Relaxed structures from a DFT study of interstitial O near the interface of amorphous Al2O3 on bixbyite In2O3(001)

They can include metastable forms and reference structures, such as a clean host or a free molecule. Learned potentials proposed many of the starting structures, and made any amorphous part.

A periodic cell (Al44In48O139), relaxed in r2SCAN:
231
Lattice="10.1571 0 0 0 10.1571 0 0 0 26.5713" pbc="T T T"
O 6.529 4.094 0.051
O 1.981 4.532 0.263
O 3.891 9.492 0.336
In 2.689 7.782 0.937
In 0.252 9.833 1.024
In 7.898 2.751 1.051
In 0.103 4.988 1.065
In 7.606 7.768 1.132
In 5.311 0.599 1.224
In 2.726 2.799 1.229
In 5.35 5.439 1.235
O 9.377 1.292 2.01
O 1.21 6.454 2.136
O 6.322 9.125 2.113
O 4.222 4.04 2.224
O 4.009 6.798 2.319
O 9.113 8.685 2.405
O 1.741 9.173 2.406
O 3.684 1.337 2.546
O 6.529 1.844 2.517
O 8.761 4.159 2.464
O 6.791 6.341 2.514
O 1.393 3.643 2.672
In 7.892 0.227 3.171
In 2.667 5.252 3.308
In 5.501 7.747 3.643
In 0.459 7.766 3.644
In 9.996 2.697 3.674
In 4.927 2.657 3.76
In 2.673 0.148 3.991
In 7.782 5.212 4.055
O 7.168 8.877 4.639
O 8.789 1.275 4.815
O 1.342 1.695 4.825
O 6.435 3.651 4.831
O 9.101 6.787 4.814
O 4.02 8.694 4.795
O 6.393 10.146 4.767
O 3.655 4.146 4.902
O 1.715 6.339 4.872
O 6.302 6.408 5.246
O 1.251 9.096 5.204
O 4.022 1.372 5.301
O 9.186 4.016 5.261
In 0.135 0.471 6.207
In 7.745 2.644 6.21
In 2.641 2.726 6.221
In 0.151 5.564 6.212
In 2.658 7.739 6.208
In 5.206 4.878 6.253
In 7.748 7.673 6.312
In 5.052 10.048 6.372
O 1.239 4.038 7.218
O 4.085 6.428 7.215
O 9.162 9.092 7.199
O 6.284 1.387 7.273
O 1.689 1.269 7.592
O 9.086 1.7 7.626
O 6.789 4.116 7.564
O 8.748 6.309 7.592
O 6.36 8.751 7.582
O 3.552 9.169 7.6
O 3.997 3.66 7.688
O 1.324 6.802 7.653
In 7.728 0.156 8.418
In 2.663 5.231 8.452
In 0.469 2.683 8.764
In 5.548 2.717 8.815
In 4.837 7.772 8.771
In 9.948 7.769 8.785
In 2.63 0.166 9.147
In 7.755 5.215 9.117
O 6.404 6.819 9.834
O 3.99 1.724 9.947
O 9.096 3.637 9.881
O 1.306 8.745 9.92
O 8.699 9.197 9.946
O 6.778 1.262 9.981
O 1.689 4.111 9.991
O 3.614 6.371 9.985
O 6.353 4.058 10.332
O 9.175 6.419 10.349
O 4.071 9.144 10.331
O 1.216 1.356 10.377
In 5.175 0.523 11.348
In 7.77 2.692 11.303
In 0.122 4.864 11.315
In 5.231 5.603 11.299
In 2.667 7.814 11.324
In 7.709 7.783 11.294
In 0.093 9.983 11.331
In 2.657 2.673 11.363
O 4.12 4.027 12.177
O 1.217 6.42 12.347
O 6.264 9.121 12.251
O 9.16 1.358 12.399
O 6.785 6.358 12.615
O 6.402 1.806 12.66
O 8.734 4.109 12.65
O 4.013 6.868 12.701
O 9.076 8.754 12.661
O 1.665 9.182 12.682
O 1.336 3.639 12.764
O 3.604 1.295 12.857
In 2.713 5.262 13.388
In 7.653 0.122 13.451
In 0.389 7.726 13.818
In 4.904 2.731 13.876
In 9.972 2.721 13.937
In 5.499 7.741 13.949
In 7.855 5.306 14.161
In 2.55 0.057 14.301
O 3.795 4.24 14.819
O 8.902 6.979 14.886
O 6.964 8.957 14.906
O 4.143 9.029 15.02
O 1.052 1.409 15.093
O 6.703 3.567 15.096
O 8.669 1.123 15.215
O 5.787 1.232 15.217
O 2.114 6.289 15.243
O 9.328 4.167 15.345
O 6.086 6.139 15.262
O 1.094 8.9 15.46
Al 7.237 1.996 15.796
Al 7.994 8.074 15.965
Al 4.767 0.125 16.105
Al 10.126 0.175 16.108
O 3.333 1.157 16.275
Al 6.024 4.738 16.272
Al 3.044 4.929 16.288
O 1.589 3.87 16.424
Al 1.908 2.09 16.735
Al 0.045 4.779 16.728
Al 1.669 7.314 16.668
O 9.128 9.064 16.941
O 4.622 4.09 17.123
O 0.11 6.51 17.207
O 7.464 4.871 17.396
O 7.059 7.595 17.366
O 0.622 1.081 17.543
O 7.296 2.055 17.56
O 2.851 6.128 17.634
O 5.572 9.885 17.595
O 1.465 8.507 18.031
O 9.76 3.936 18.323
Al 7.999 3.464 18.417
Al 7.594 6.314 18.409
Al 9.868 8.133 18.372
O 2.447 2.776 18.472
Al 4.168 3.196 18.563
Al 5.854 8.287 18.587
Al 6.512 0.804 18.72
O 4.141 7.992 18.987
Al 0.758 0.705 19.281
O 5.012 1.809 19.376
Al 1.093 3.591 19.356
Al 3.355 6.219 19.394
O 6.209 6.589 19.403
Al 2.601 8.718 19.36
O 8.905 6.949 19.456
O 6.82 9.398 19.608
O 9.746 9.532 19.62
O 6.929 3.906 19.719
O 4.284 4.564 19.657
O 2.461 0.271 19.767
O 7.721 1.442 20.034
O 0.308 2.194 20.177
O 1.876 4.883 20.254
O 2.107 7.325 20.305
Al 5.946 5.312 20.595
Al 8.239 9.832 20.665
Al 3.941 1.016 20.77
Al 6.499 2.564 20.913
O 4.295 6.262 21.218
Al 8.574 6.782 21.259
Al 3.702 4.249 21.423
O 3.113 2.484 21.51
Al 9.278 2.271 21.571
Al 1.665 6.167 21.643
O 5.548 1.222 21.728
O 7.314 5.676 21.732
O 5.457 3.944 21.785
O 7.908 8.369 21.802
O 3.748 9.499 21.767
O 9.178 0.54 22.02
O 10.056 6.116 22.008
O 7.771 2.954 22.097
Al 3.996 7.724 22.189
O 0.16 3.39 22.517
O 2.506 4.684 22.694
Al 1.844 2.863 22.813
O 1.506 0.978 22.932
O 2.406 7.358 22.863
Al 6.945 4.247 23.074
Al 2.948 0.001 23.197
Al 6.955 8.289 23.344
Al 0.023 0.08 23.395
Al 9.956 4.957 23.409
Al 5.75 1.187 23.472
O 5.225 7.753 23.486
O 0.115 8.573 23.946
O 6.921 10.023 23.969
O 4.128 0.922 24.117
O 6.174 2.739 24.144
O 8.43 4.668 24.168
O 6.121 5.402 24.153
O 7.952 7.358 24.434
Al 1.762 7.718 24.538
O 1.698 3.151 24.596
O 0.86 5.875 24.564
O 2.498 9.368 24.654
O 9.521 1.063 24.777
Al 4.84 6.382 24.878
Al 2.341 4.878 25.143
O 4.122 4.607 25.306
Al 7.48 5.771 25.278
Al 7.95 0.359 25.358
O 3.144 6.83 25.442
Al 9.449 7.766 25.383
Al 5.289 3.297 25.549
Al 0.497 2.265 25.562
Al 3.251 0.49 25.738
O 6.019 6.758 26.283
O 0.889 8.075 26.312
O 8.62 9.151 26.285
O 4.248 2.035 26.421
O 1.623 1.187 26.519
O 6.971 1.202 26.482
O 9.621 3.272 26.515
O 8.796 6.345 26.544

A periodic cell (Al44In48O139), relaxed in r2SCAN:
231
Lattice="10.1571 0 0 0 10.1571 0 0 0 26.5713" pbc="T T T"
O 6.486 4.023 0.107
O 1.949 4.53 0.239
O 3.867 9.467 0.331
In 2.658 7.766 0.925
In 0.063 4.951 1.048
In 0.199 9.819 1.047
In 7.863 2.685 1.103
In 7.588 7.737 1.113
In 5.275 0.573 1.23
In 2.696 2.792 1.199
In 5.325 5.424 1.226
O 9.297 1.225 2.067
O 1.156 6.434 2.118
O 6.297 9.092 2.099
O 4.187 4.029 2.212
O 3.979 6.785 2.3
O 9.056 8.636 2.448
O 1.698 9.154 2.396
O 3.64 1.331 2.518
O 8.717 4.121 2.467
O 6.78 6.322 2.478
O 6.491 1.734 2.623
O 1.344 3.621 2.631
In 7.81 0.088 3.296
In 2.603 5.248 3.265
In 0.445 7.743 3.647
In 5.491 7.778 3.622
In 4.888 2.657 3.743
In 9.974 2.661 3.654
In 2.64 0.146 3.967
In 7.757 5.213 4.043
O 3.97 8.722 4.732
O 8.759 1.218 4.819
O 1.332 1.688 4.823
O 3.551 4.096 4.838
O 9.069 6.782 4.812
O 6.779 9.18 4.843
O 6.384 3.68 4.868
O 1.698 6.347 4.864
O 6.254 6.462 5.132
O 9.181 4.004 5.229
O 1.217 9.102 5.188
O 4.082 1.32 5.256
In 7.768 2.581 6.117
In 5.024 4.982 6.066
In 0.145 0.472 6.23
In 2.668 2.664 6.234
In 0.136 5.563 6.234
In 7.716 7.719 6.231
In 2.622 7.8 6.213
In 5.21 9.94 6.191
O 6.32 1.325 7.163
O 1.266 4.034 7.205
O 4.017 6.476 7.165
O 9.156 9.104 7.168
O 3.633 9.215 7.541
O 1.7 1.265 7.588
O 9.109 1.706 7.622
O 4.046 3.639 7.622
O 6.43 5.092 7.597
O 8.788 6.369 7.603
O 6.396 8.717 7.615
O 1.332 6.815 7.652
O 7.174 3.812 7.754
In 7.74 0.153 8.401
In 2.686 5.237 8.43
In 4.862 7.775 8.75
In 0.475 2.706 8.765
In 5.555 2.691 8.793
In 9.966 7.81 8.767
In 2.682 0.17 9.113
In 7.829 5.351 9.237
O 6.787 1.285 9.945
O 4.009 1.741 9.938
O 9.15 3.691 9.922
O 6.423 6.912 9.925
O 1.338 8.773 9.899
O 8.733 9.24 9.947
O 1.73 4.132 9.983
O 3.645 6.385 9.957
O 6.376 4.095 10.313
O 4.097 9.16 10.317
O 1.251 1.379 10.359
O 9.241 6.494 10.409
In 5.192 0.541 11.339
In 7.787 2.731 11.286
In 0.17 4.888 11.335
In 5.261 5.632 11.298
In 2.692 7.833 11.304
In 7.734 7.849 11.333
In 0.125 10.02 11.32
In 2.681 2.695 11.354
O 4.144 4.051 12.175
O 6.278 9.166 12.274
O 9.177 1.394 12.389
O 1.256 6.446 12.357
O 6.422 1.84 12.638
O 6.814 6.389 12.639
O 8.759 4.137 12.66
O 4.039 6.895 12.691
O 9.104 8.809 12.678
O 1.69 9.204 12.669
O 1.37 3.661 12.772
O 3.627 1.318 12.85
In 2.751 5.288 13.392
In 7.668 0.166 13.461
In 0.41 7.755 13.811
In 9.992 2.745 13.933
In 4.928 2.756 13.862
In 5.521 7.762 13.952
In 7.879 5.328 14.169
In 2.571 0.078 14.29
O 3.832 4.266 14.823
O 8.93 7 14.888
O 6.984 8.979 14.908
O 4.16 9.051 15.015
O 1.072 1.425 15.09
O 6.722 3.586 15.094
O 8.689 1.145 15.218
O 5.814 1.25 15.203
O 6.105 6.165 15.277
O 2.145 6.303 15.252
O 9.346 4.177 15.357
O 1.118 8.917 15.456
Al 7.258 2.019 15.797
Al 8.011 8.09 15.963
Al 4.789 0.149 16.094
Al 10.146 0.188 16.102
O 3.358 1.183 16.274
Al 6.033 4.751 16.267
Al 3.067 4.947 16.291
O 1.613 3.886 16.429
Al 1.925 2.103 16.733
Al 0.068 4.789 16.737
Al 1.692 7.33 16.668
O 9.148 9.075 16.936
O 4.639 4.098 17.128
O 0.136 6.521 17.214
O 7.473 4.882 17.397
O 7.077 7.615 17.37
O 0.637 1.092 17.538
O 7.31 2.069 17.562
O 2.884 6.147 17.64
O 5.588 9.904 17.587
O 1.474 8.524 18.029
O 9.774 3.948 18.332
Al 8.01 3.479 18.419
Al 7.59 6.323 18.407
Al 9.877 8.131 18.365
O 2.456 2.78 18.479
Al 4.176 3.204 18.561
Al 5.864 8.308 18.576
Al 6.524 0.817 18.717
O 4.154 8.024 18.992
Al 0.76 0.703 19.272
O 5.021 1.82 19.382
Al 1.1 3.582 19.37
Al 3.423 6.256 19.387
O 6.194 6.588 19.39
Al 2.6 8.723 19.363
O 8.901 6.951 19.453
O 6.825 9.409 19.604
O 9.75 9.529 19.618
O 6.933 3.91 19.72
O 4.286 4.573 19.656
O 2.461 0.275 19.769
O 7.727 1.447 20.038
O 0.303 2.184 20.172
O 1.885 4.838 20.313
O 2.115 7.304 20.28
Al 5.943 5.309 20.595
Al 8.241 9.831 20.661
Al 3.938 1.017 20.769
Al 6.487 2.563 20.909
O 4.3 6.275 21.209
Al 8.567 6.782 21.254
Al 3.674 4.244 21.416
O 3.103 2.474 21.515
Al 9.263 2.265 21.558
Al 1.66 6.163 21.63
O 5.542 1.216 21.728
O 7.307 5.677 21.732
O 5.442 3.941 21.781
O 7.899 8.368 21.796
O 3.739 9.495 21.765
O 9.166 0.536 22.018
O 10.051 6.114 21.995
O 7.758 2.947 22.099
Al 3.992 7.724 22.191
O 0.152 3.388 22.502
O 2.52 4.675 22.738
Al 1.832 2.854 22.818
O 2.394 7.355 22.844
O 1.488 0.971 22.936
Al 6.93 4.23 23.074
Al 2.931 10.154 23.19
Al 6.943 8.288 23.335
Al 0.004 0.073 23.394
Al 9.946 4.951 23.393
Al 5.732 1.18 23.471
O 5.219 7.741 23.486
O 0.105 8.566 23.938
O 6.901 10.015 23.973
O 4.109 0.915 24.113
O 6.164 2.724 24.155
O 8.424 4.661 24.16
O 6.113 5.385 24.154
O 7.947 7.362 24.422
O 0.841 5.877 24.55
Al 1.75 7.704 24.521
O 1.662 3.137 24.599
O 2.489 9.35 24.643
O 9.49 1.046 24.777
Al 4.828 6.362 24.875
Al 2.331 4.869 25.115
Al 7.481 5.782 25.25
O 4.115 4.588 25.324
Al 7.924 0.344 25.368
O 3.13 6.81 25.419
Al 9.447 7.756 25.375
Al 0.466 2.243 25.563
Al 5.273 3.269 25.564
Al 3.225 0.469 25.735
O 6.017 6.735 26.269
O 0.873 8.069 26.307
O 8.606 9.133 26.291
O 4.223 2.005 26.417
O 1.592 1.164 26.515
O 6.939 1.164 26.51
O 9.581 3.215 26.541
O 8.788 6.327 26.523

A periodic cell (Al44In48O139, charge -1, net moment 1 μB), relaxed in r2SCAN:
231
Lattice="10.1571 0 0 0 10.1571 0 0 0 26.5713" pbc="T T T"
O 6.506 4.03 0.085
O 1.96 4.505 0.239
O 3.88 9.451 0.317
In 2.668 7.752 0.938
In 0.203 9.82 1.048
In 7.878 2.682 1.106
In 0.089 4.945 1.074
In 7.601 7.747 1.126
In 5.286 0.557 1.235
In 2.717 2.783 1.216
In 5.344 5.412 1.235
O 9.31 1.229 2.069
O 1.199 6.425 2.124
O 6.303 9.082 2.103
O 4.215 4.011 2.224
O 4.001 6.763 2.296
O 9.066 8.65 2.446
O 1.71 9.153 2.377
O 3.656 1.324 2.499
O 8.739 4.123 2.46
O 6.793 6.319 2.491
O 6.508 1.729 2.604
O 1.372 3.625 2.65
In 7.818 0.112 3.334
In 2.662 5.222 3.316
In 0.465 7.745 3.635
In 5.511 7.722 3.635
In 9.993 2.65 3.659
In 4.933 2.649 3.767
In 2.637 0.148 3.952
In 7.787 5.225 4.037
O 3.946 8.65 4.693
O 1.356 1.701 4.832
O 6.46 3.675 4.837
O 9.094 6.807 4.796
O 6.763 9.13 4.808
O 8.758 1.271 4.857
O 3.669 4.104 4.909
O 1.711 6.324 4.865
O 4.081 1.269 5.195
O 9.247 4.049 5.208
O 6.309 6.414 5.225
O 1.224 9.097 5.181
In 5.12 9.815 6.138
In 0.158 0.488 6.223
In 2.726 2.67 6.248
In 7.877 2.792 6.232
In 0.154 5.578 6.225
In 2.629 7.739 6.2
In 7.741 7.772 6.206
In 5.213 4.889 6.253
O 6.624 1.157 6.807
O 1.254 4.031 7.205
O 4.09 6.439 7.187
O 9.18 9.109 7.186
O 3.56 9.129 7.537
O 1.734 1.275 7.587
O 5.35 1.295 7.571
O 9.133 1.732 7.649
O 6.777 4.068 7.607
O 8.712 6.343 7.55
O 6.387 8.738 7.611
O 3.977 3.736 7.722
O 1.31 6.804 7.653
In 7.762 0.147 8.42
In 2.649 5.262 8.451
In 4.848 7.786 8.744
In 0.508 2.707 8.773
In 9.943 7.785 8.768
In 5.472 2.861 8.96
In 2.695 0.169 9.103
In 7.771 5.256 9.107
O 6.814 1.325 9.926
O 9.116 3.676 9.879
O 6.408 6.837 9.851
O 1.323 8.764 9.9
O 3.977 1.758 10.027
O 1.704 4.136 10.017
O 3.624 6.393 9.983
O 8.716 9.216 9.959
O 9.188 6.449 10.347
O 4.094 9.164 10.316
O 1.237 1.366 10.366
O 6.397 4.12 10.401
In 5.205 0.538 11.323
In 7.816 2.703 11.291
In 0.135 4.894 11.314
In 5.235 5.652 11.316
In 2.675 7.837 11.304
In 7.72 7.801 11.291
In 0.119 10 11.313
In 2.639 2.679 11.399
O 4.131 4.051 12.184
O 6.276 9.143 12.252
O 9.19 1.374 12.409
O 1.23 6.44 12.356
O 6.428 1.819 12.643
O 6.797 6.393 12.64
O 8.756 4.127 12.663
O 4.017 6.904 12.711
O 9.087 8.776 12.663
O 1.676 9.198 12.683
O 1.35 3.664 12.799
O 3.618 1.311 12.891
In 7.672 0.137 13.443
In 2.731 5.285 13.392
In 0.393 7.747 13.809
In 9.985 2.736 13.945
In 4.924 2.753 13.855
In 5.512 7.764 13.953
In 7.871 5.323 14.163
In 2.563 0.066 14.299
O 3.834 4.276 14.828
O 8.918 6.991 14.9
O 6.976 8.978 14.91
O 4.148 9.037 15.04
O 1.065 1.415 15.108
O 6.717 3.577 15.094
O 8.68 1.129 15.225
O 5.792 1.249 15.22
O 6.104 6.162 15.278
O 2.125 6.292 15.258
O 9.335 4.172 15.365
O 1.104 8.904 15.466
Al 7.247 2.004 15.794
Al 7.997 8.084 15.966
Al 4.774 0.143 16.109
Al 10.133 0.18 16.109
O 3.345 1.169 16.309
Al 6.019 4.743 16.259
Al 3.057 4.942 16.291
O 1.605 3.877 16.436
Al 1.912 2.092 16.741
Al 0.062 4.787 16.736
Al 1.679 7.329 16.665
O 9.136 9.067 16.946
O 4.631 4.09 17.132
O 0.127 6.517 17.222
O 7.459 4.876 17.397
O 7.065 7.608 17.374
O 0.621 1.084 17.549
O 7.304 2.058 17.562
O 2.87 6.139 17.641
O 5.582 9.892 17.596
O 1.468 8.517 18.034
O 9.764 3.942 18.33
Al 8 3.474 18.41
Al 7.585 6.316 18.406
Al 9.872 8.123 18.369
O 2.447 2.771 18.484
Al 4.168 3.19 18.56
Al 5.855 8.295 18.584
Al 6.521 0.806 18.72
O 4.146 8.007 18.997
Al 0.756 0.694 19.279
O 5.016 1.808 19.382
Al 1.091 3.579 19.365
Al 3.385 6.231 19.394
O 6.195 6.581 19.396
Al 2.597 8.714 19.367
O 8.896 6.943 19.455
O 6.819 9.397 19.611
O 9.745 9.521 19.624
O 6.928 3.898 19.718
O 4.282 4.559 19.657
O 2.457 0.267 19.772
O 7.723 1.434 20.039
O 0.3 2.18 20.173
O 1.877 4.854 20.28
O 2.103 7.306 20.291
Al 5.942 5.3 20.593
Al 8.237 9.821 20.666
Al 3.938 1.007 20.771
Al 6.489 2.554 20.91
O 4.293 6.26 21.211
Al 8.567 6.772 21.257
Al 3.685 4.236 21.417
O 3.105 2.469 21.509
Al 9.264 2.256 21.562
Al 1.659 6.155 21.637
O 5.543 1.208 21.727
O 7.308 5.664 21.726
O 5.446 3.932 21.78
O 7.9 8.358 21.798
O 3.74 9.485 21.761
O 9.168 0.528 22.018
O 10.05 6.102 21.997
O 7.761 2.941 22.096
Al 3.992 7.713 22.194
O 0.153 3.38 22.498
O 2.51 4.669 22.708
Al 1.833 2.846 22.811
O 2.395 7.349 22.848
O 1.492 0.961 22.923
Al 6.935 4.223 23.078
Al 2.933 10.142 23.189
Al 6.947 8.278 23.342
Al 0.009 0.066 23.396
Al 9.949 4.94 23.4
Al 5.736 1.171 23.472
O 5.222 7.736 23.482
O 0.105 8.558 23.933
O 6.909 10.009 23.969
O 4.112 0.905 24.105
O 6.167 2.719 24.145
O 6.12 5.384 24.146
O 8.425 4.651 24.161
O 7.951 7.348 24.422
O 0.851 5.86 24.544
Al 1.752 7.695 24.531
O 1.669 3.133 24.586
O 2.49 9.343 24.64
O 9.5 1.05 24.768
Al 4.833 6.346 24.879
Al 2.338 4.862 25.126
O 4.121 4.572 25.301
Al 7.48 5.767 25.266
Al 7.934 0.347 25.365
O 3.134 6.791 25.412
Al 9.447 7.75 25.379
Al 0.481 2.243 25.567
Al 5.282 3.257 25.564
Al 3.233 0.462 25.738
O 6.02 6.722 26.268
O 0.881 8.05 26.295
O 8.615 9.135 26.282
O 4.234 1.997 26.407
O 1.604 1.157 26.505
O 6.944 1.174 26.493
O 9.595 3.217 26.538
O 8.791 6.326 26.528

A periodic cell (Al44In48O139), relaxed in HSE06:
231
Lattice="10.1571 0 0 0 10.1571 0 0 0 26.5713" pbc="T T T"
O 6.447 3.983 0.161
O 1.949 4.493 0.251
O 3.868 9.475 0.346
In 2.673 7.77 0.944
In 7.87 2.679 1.117
In 0.085 4.944 1.078
In 7.606 7.756 1.134
In 0.202 9.832 1.063
In 5.287 0.565 1.239
In 2.719 2.788 1.228
In 5.347 5.418 1.252
O 9.308 1.231 2.091
O 1.191 6.42 2.14
O 6.306 9.086 2.113
O 4.198 4.034 2.25
O 3.999 6.772 2.308
O 1.702 9.159 2.397
O 3.657 1.335 2.515
O 8.74 4.124 2.475
O 6.792 6.332 2.506
O 9.065 8.66 2.466
O 6.499 1.72 2.625
O 1.375 3.623 2.669
In 7.815 0.119 3.34
In 2.652 5.225 3.319
In 0.467 7.749 3.639
In 5.517 7.734 3.638
In 9.993 2.654 3.664
In 4.926 2.658 3.769
In 2.64 0.155 3.959
In 7.787 5.231 4.043
O 3.959 8.657 4.707
O 1.355 1.703 4.843
O 6.455 3.684 4.84
O 9.098 6.809 4.805
O 6.766 9.135 4.817
O 8.768 1.279 4.857
O 3.669 4.107 4.923
O 1.714 6.333 4.87
O 4.078 1.272 5.198
O 9.239 4.058 5.22
O 6.315 6.419 5.231
O 1.234 9.102 5.188
In 5.122 9.825 6.143
In 0.163 0.496 6.222
In 7.875 2.794 6.227
In 0.156 5.586 6.226
In 2.634 7.744 6.202
In 7.741 7.778 6.208
In 2.725 2.678 6.25
In 5.214 4.893 6.255
O 6.639 1.166 6.826
O 1.257 4.041 7.205
O 4.091 6.444 7.187
O 9.183 9.117 7.182
O 5.376 1.332 7.531
O 3.564 9.133 7.538
O 1.74 1.285 7.59
O 9.146 1.739 7.641
O 6.781 4.077 7.599
O 8.715 6.355 7.552
O 1.309 6.807 7.648
O 6.385 8.75 7.608
O 3.98 3.747 7.723
In 7.776 0.154 8.419
In 2.651 5.268 8.448
In 4.848 7.794 8.743
In 0.51 2.716 8.772
In 9.946 7.79 8.766
In 5.473 2.861 8.954
In 2.694 0.175 9.104
In 7.771 5.261 9.105
O 6.407 6.84 9.841
O 6.816 1.335 9.908
O 9.115 3.683 9.873
O 1.324 8.77 9.891
O 8.725 9.215 9.942
O 3.98 1.762 10.023
O 1.697 4.144 10.003
O 3.624 6.407 9.971
O 9.188 6.45 10.333
O 4.089 9.174 10.307
O 1.241 1.371 10.356
O 6.391 4.127 10.378
In 5.204 0.547 11.322
In 7.809 2.714 11.286
In 0.134 4.899 11.312
In 5.234 5.658 11.311
In 2.678 7.845 11.303
In 7.721 7.806 11.283
In 0.123 10.008 11.307
In 2.645 2.69 11.393
O 4.124 4.066 12.172
O 6.291 9.16 12.226
O 9.18 1.381 12.389
O 1.234 6.445 12.353
O 6.419 1.826 12.624
O 8.754 4.134 12.644
O 6.797 6.399 12.618
O 9.094 8.786 12.634
O 4.021 6.906 12.695
O 1.68 9.206 12.664
O 1.344 3.671 12.774
O 3.616 1.322 12.876
In 7.673 0.143 13.434
In 2.733 5.29 13.393
In 0.388 7.763 13.793
In 4.92 2.746 13.857
In 9.986 2.738 13.932
In 5.518 7.761 13.944
In 7.869 5.322 14.153
In 2.565 0.067 14.293
O 3.825 4.262 14.814
O 8.917 6.993 14.86
O 6.989 8.965 14.88
O 4.168 9.054 14.997
O 1.056 1.411 15.082
O 6.713 3.577 15.086
O 8.674 1.133 15.203
O 5.798 1.252 15.207
O 9.334 4.17 15.338
O 6.115 6.152 15.253
O 2.14 6.282 15.255
O 1.103 8.904 15.437
Al 7.248 2.008 15.791
Al 8.002 8.074 15.949
Al 4.78 0.143 16.093
Al 10.14 0.174 16.093
O 3.338 1.16 16.26
Al 6.023 4.744 16.254
Al 3.052 4.927 16.287
O 1.597 3.865 16.417
Al 1.915 2.086 16.726
Al 0.052 4.772 16.722
Al 1.668 7.293 16.671
O 9.141 9.061 16.92
O 4.628 4.095 17.122
O 0.106 6.502 17.194
O 7.456 4.878 17.395
O 7.067 7.607 17.361
O 0.637 1.071 17.531
O 7.301 2.062 17.558
O 2.848 6.117 17.641
O 5.575 9.898 17.587
O 1.463 8.494 18.025
O 9.761 3.936 18.315
Al 7.995 3.476 18.41
Al 7.591 6.322 18.402
Al 9.864 8.136 18.358
O 2.452 2.773 18.465
Al 4.171 3.2 18.56
Al 5.856 8.297 18.579
Al 6.512 0.814 18.719
O 4.145 7.992 18.977
Al 0.763 0.7 19.268
Al 1.096 3.584 19.348
O 5.011 1.813 19.379
Al 3.361 6.217 19.396
O 6.211 6.593 19.4
O 8.903 6.953 19.447
Al 2.602 8.708 19.352
O 6.821 9.408 19.598
O 9.743 9.534 19.604
O 6.934 3.905 19.722
O 4.29 4.564 19.655
O 2.46 0.26 19.763
O 7.719 1.442 20.043
O 0.302 2.188 20.159
O 1.884 4.873 20.248
O 2.116 7.319 20.302
Al 5.945 5.311 20.593
Al 8.241 9.83 20.655
Al 3.934 1.015 20.773
Al 6.489 2.566 20.915
O 4.289 6.259 21.212
Al 8.57 6.78 21.25
Al 3.692 4.243 21.413
O 3.102 2.478 21.507
Al 9.261 2.261 21.55
Al 1.67 6.159 21.636
O 5.535 1.226 21.732
O 7.312 5.675 21.73
O 5.451 3.945 21.785
O 7.902 8.369 21.793
O 3.742 9.497 21.773
O 9.181 0.533 22.011
O 10.058 6.114 21.993
O 7.76 2.944 22.105
Al 3.99 7.717 22.19
O 0.148 3.387 22.486
O 2.495 4.673 22.684
Al 1.825 2.858 22.805
O 1.499 0.975 22.944
O 2.405 7.348 22.86
Al 6.946 4.238 23.08
Al 2.942 -0.001 23.201
Al 6.945 8.302 23.334
Al 0.013 0.083 23.399
Al 9.97 4.952 23.391
Al 5.734 1.192 23.476
O 5.228 7.734 23.478
O 0.121 8.579 23.954
O 6.905 10.027 23.974
O 4.116 0.919 24.122
O 6.168 2.732 24.165
O 8.442 4.688 24.157
O 6.134 5.389 24.171
O 7.957 7.4 24.432
Al 1.766 7.704 24.536
O 1.647 3.156 24.584
O 0.866 5.875 24.551
O 2.504 9.352 24.652
O 9.495 1.059 24.777
Al 4.837 6.351 24.889
Al 2.328 4.866 25.142
Al 7.504 5.826 25.238
O 4.111 4.585 25.294
Al 7.931 0.354 25.37
O 3.143 6.81 25.449
Al 9.461 7.785 25.392
Al 0.472 2.257 25.573
Al 5.268 3.267 25.573
Al 3.228 0.474 25.748
O 6.032 6.716 26.285
O 0.888 8.076 26.323
O 8.624 9.155 26.308
O 4.22 2.005 26.423
O 1.592 1.173 26.522
O 6.95 1.161 26.52
O 8.796 6.351 26.534
O 9.584 3.219 26.559
